DFT results

According to Stillinger-Weber (force field), ordered Cd₀.₂Zn₀.₈Se₀.₂Te₀.₈ [R3m] (remark: without LO-TO splitting) has a highest-frequency Γ mode without LO–TO splitting of 299 1/cm. At the HSE06 level, Ti₅Ru [Cmmm] (remark: without LO-TO splitting) shows a highest-frequency Γ mode without LO–TO splitting of 268 1/cm. According to PBEsol, In₃GaNAs₃ [R3m] (remark: without LO-TO splitting) has a highest-frequency Γ mode without LO–TO splitting of 499 1/cm. According to PBEsol, Ba₄MgS₅ [R3̄m] (remark: without LO-TO splitting) has a highest-frequency Γ mode without LO–TO splitting of 286 1/cm. According to PBEsol, ordered Ga₀.₇₅Al₀.₂₅As [Cm] (remark: without LO-TO splitting) has a highest-frequency Γ mode without LO–TO splitting of 348 1/cm. According to PBEsol, AgNi₂AlO₄ [I4̄2m] (remark: doubtful: the cells may differ in a second way, such as a distortion that only some of them made, so their differences needn't come from the stated change; without LO-TO splitting) has a highest-frequency Γ mode without LO–TO splitting of 710 1/cm. At the PBEsol level, Y₄NiCu₃ [P4/mmm] (remark: without LO-TO splitting) shows a highest-frequency Γ mode without LO–TO splitting of 179 1/cm. At the HSEsol level, VO [P4/nmm] (remark: without LO-TO splitting) shows a highest-frequency Γ mode without LO–TO splitting of 536 1/cm. According to r2SCAN, ordered Mg₀.₂₅Hg₀.₇₅S₀.₂₅Se₀.₅Te₀.₂₅ [Cm] (+2.4% equibiaxial strain in (100)) (remark: without LO-TO splitting) has a highest-frequency Γ mode without LO–TO splitting of 304 1/cm. According to r2SCAN, Mg₃Cu₂Sn [P4/mmm] (remark: without LO-TO splitting) has a highest-frequency Γ mode without LO–TO splitting of 271 1/cm. According to HISS+SOC, Ti₃NbIn₂ [P4/mmm] (at 10 gigapascals) (remark: without LO-TO splitting) has a highest-frequency Γ mode without LO–TO splitting of 300 1/cm. At the r2SCAN level, ordered Zr₀.₅Ti₀.₅Au₄ [P4/m] (remark: without LO-TO splitting) shows a highest-frequency Γ mode without LO–TO splitting of 202 1/cm. At the PBEsol level, RbGaSbH [P3m1] (remark: without LO-TO splitting) shows a highest-frequency Γ mode without LO–TO splitting of 1560 1/cm. According to r2SCAN, Ag₂ZnGa₂ [P3̄m1] (remark: without LO-TO splitting) has a highest-frequency Γ mode without LO–TO splitting of 211 1/cm. According to rVV10, GeSbSe₃ [R3̄] (remark: without LO-TO splitting) has a highest-frequency Γ mode without LO–TO splitting of 294 1/cm. At the PBEsol level, AlB₂As₃ [I4̄m2] (at 7.5 gigapascals) (remark: without LO-TO splitting) shows a highest-frequency Γ mode without LO–TO splitting of 689 1/cm. At the PBEsol level, Cu₂Al [Cmc2₁] (remark: without LO-TO splitting) shows a highest-frequency Γ mode without LO–TO splitting of 338 1/cm. According to HSE06, VMnGa [I4mm] (+1.5% strain applied along the [001] axis) (remark: without LO-TO splitting) has a highest-frequency Γ mode without LO–TO splitting of 396 1/cm. At the PET-MAD-S 1.6 (machine-learned potential) level, SrGeBr [R-3m] (remark: without LO-TO splitting) shows a highest-frequency Γ mode without LO–TO splitting of 219 1/cm. At the SevenNet-l3i5 (machine-learned potential) level, Ba₂RuAlO₆ [Fm3̄m] (sheared by +4.5% between the [110] and [001] axes) (remark: not the ground state; without LO-TO splitting) shows a highest-frequency Γ mode without LO–TO splitting of 681 1/cm. According to SevenNet-0 (machine-learned potential), InAl₂NAs₂ [Cm] (remark: doubtful: it relaxed to a cell whose proportions differ from the given one's by over 8%; without LO-TO splitting) has a highest-frequency Γ mode without LO–TO splitting of 560 1/cm. At the PBEsol level, ordered GaP₀.₆₂₅Sb₀.₃₇₅ [Pm] (remark: without LO-TO splitting) shows a highest-frequency Γ mode without LO–TO splitting of 365 1/cm. At the MACE-MPA-0 (machine-learned potential) level, TaRuCo [P63/mmc] (remark: without LO-TO splitting) shows a highest-frequency Γ mode without LO–TO splitting of 231 1/cm. According to PET-OMAD-S (machine-learned potential), CaPtCu₄ [P6̄m2] (remark: without LO-TO splitting) has a highest-frequency Γ mode without LO–TO splitting of 262 1/cm. According to PBEsol, MgSn₅ [P6̄2m] (+2.25% axial strain along [0001] at fixed cross-section) (remark: without LO-TO splitting) has a highest-frequency Γ mode without LO–TO splitting of 144 1/cm. At the r2SCAN level, Ta₈Ag [I4/mmm] (remark: without LO-TO splitting) shows a highest-frequency Γ mode without LO–TO splitting of 180 1/cm. According to HSE06, NiGe [P6₃/mmc] (remark: without LO-TO splitting) has a highest-frequency Γ mode without LO–TO splitting of 322 1/cm. According to PET-OMAD-S (machine-learned potential), Ir₄Tl₄AlB [C2/m] (remark: without LO-TO splitting) has a highest-frequency Γ mode without LO–TO splitting of 665 1/cm. At the r2SCAN level, GaAl₃N₃P [Cm] (-1.5% equibiaxial strain in (010)) (remark: without LO-TO splitting) shows a highest-frequency Γ mode without LO–TO splitting of 679 1/cm. According to r2SCAN, V2MoCr [F-43m] (+3% biaxial strain in the (001) plane) (remark: without LO-TO splitting) has a highest-frequency Γ mode without LO–TO splitting of 296 1/cm. According to SOGGA11, ordered InP₀.₂As₀.₈ [I4̄m2] (+1.2% equibiaxial strain in (001)) (remark: without LO-TO splitting) has a highest-frequency Γ mode without LO–TO splitting of 289 1/cm. At the r2SCAN level, Ba₂Tl₂O₅ [Ima2] (+2.4% biaxial strain parallel to (001), zero out-of-plane strain) (remark: without LO-TO splitting) shows a highest-frequency Γ mode without LO–TO splitting of 534 1/cm.